DFT results

At the r2SCAN+rVV10 level, a surface Cu atom (bonded to H and 8 Cu; level with the adsorbate-free surface's top heavy atom; one of 4 alike) beside reacted trisilylamine (split into H8NSi3 (on Cu) and H (on Cu)) on adsorbate-free Cu(100) (coverage 0.99 per nm²) (remark: other products may be lower) shows a bond length Cu-H of 1.87 Å, a shortest bond length Cu-Cu of 2.47 Å and a longest bond length Cu-Cu of 2.55 Å.